DFT results

According to optB86b-vdW, GePbCSn (No. 25) (remark: doubtful: it includes the strain energy of another functional's geometry) has a formation energy of 0.8 eV per atom.